First-principles data

Q: What does HSE06 give for the (11-20) surface of KGeO6I (space group P312) (7.6 Å film)?
A: The electron affinity (EA) is 4.86 eV.

Q: What does HSE06+D3 give for a two-dimensional (2D) nanosheet of monoclinic InGa5Se5S (space group Cm) (1 layer) (remark: doubtful)?
A: The electron affinity (EA) is 3.48 eV.

Task: estimate the r2SCAN result for the (0001) surface of Mg3V2O8 (space group R-3m) (13.7 Å film).
Answer: electron affinity (EA) 5.65 eV

Q: What does r2SCAN+rVV10 give for the (110) face of tetragonal MgZrN2 (space group I4_1/amd) (14.1 Å film)?
A: The electron affinity (EA) is 2.86 eV.

Task: estimate the vdW-DF3-opt1 result for the (010) face of orthorhombic ordered CsCuS0.5Se0.5 (space group Amm2) (10.7 Å film).
Answer: electron affinity (EA) 1.58 eV

Q: What does r2SCAN give for the (110) face of chalcopyrite CdSnSb2 (9.2 Å film)?
A: The electron affinity (EA) is 4.40 eV.

Task: estimate the PBEsol+D3(BJ) result for the (100) face of orthorhombic ordered AlP0.5As0.5 (space group Pmn2_1) (3.9 Å film).
Answer: electron affinity (EA) 3.61 eV

Task: estimate the HSE06 result for a thin film exposing the (001) face of RbNaMgO2 (about 9 Å thick (on the ordered crystal's own axes), with Tl for the outermost Rb).
Answer: electron affinity (EA) 1.64 eV

Task: estimate the HSEsol result for the (100) face of tetragonal ordered Cd0.25Zn0.75O (space group I-42m) (7.0 Å film).
Answer: electron affinity (EA) 5.98 eV

Q: What does HISS+SOC give for the (11-20) surface of SrOs2O6 (space group P-31m) (10.6 Å film) (remark: doubtful: the cells may differ in a second way, such as a distortion that only some of them made, so their differences needn't come from the stated change)?
A: The electron affinity (EA) is 4.13 eV.

Q: What does MS0 give for the (100) face of tetragonal BeCd2SeTe2 (space group I-4m2) (8.5 Å film)?
A: The electron affinity (EA) is 3.55 eV.

Task: estimate the PBEsol result for the (11-20) face of trigonal Mg2PbS3 (space group P-3m1) (5.7 Å film).
Answer: electron affinity (EA) 4.25 eV

Q: What does HISS give for the (010) surface of InGa3N3As (space group Cm) (7.0 Å film)?
A: The electron affinity (EA) is 3.94 eV.

Task: estimate the r2SCAN result for the (11-20) face of trigonal SrZnBiH (space group P3m1) (11.2 Å film).
Answer: electron affinity (EA) 2.96 eV

Q: What does PBEsol give for the (010) face of orthorhombic Ba2Si (space group Pnma) (10.5 Å film)?
A: The electron affinity (EA) is 2.05 eV.

Q: What does r2SCAN give for a thin film exposing the (0001) face of YbAl2Ge2 (about 14 Å thick, with Ga for the outermost Al) (remark: 4f levels left out)?
A: The electron affinity (EA) is 4.47 eV.